C substituting for Si at the coincidence interface of B20 CoSi(001) with Ta-terminated WC-type TaN(0001), substituting for Si 0.4 Å from the interface plane, one solute atom per 1.54 nm², matched at 8:21 surface cells, rotated by 0°, TaN strained by -0.5% and -1.5% | r²SCAN (remark: not checked against measurements; an idealized interface, with no sites tried inside the TaN; r2SCAN probably overstates its magnetism; may not be fully relaxed; the host has moments that may be an artifact; the interface was relaxed in a higher electronic state; the solute relaxes over 1 Å off that site) | segregation energy from a substitutional site in bulk CoSi (negative if bound) -2.02 eV
S substituting for Si at the coincidence interface of B20 CoSi(001) with bcc Ta(110), substituting on the most open Si site, one solute atom per 1.15 nm², matched at 6:15 surface cells, rotated by 1°, Ta strained by 2.7% and -3.2% | r²SCAN (remark: not checked against measurements; an idealized interface, with no sites tried inside the Ta; r2SCAN probably overstates its magnetism; the host has moments that may be an artifact; the interface was relaxed in a higher electronic state) | segregation energy from a substitutional site in bulk CoSi (negative if bound) -1.71 eV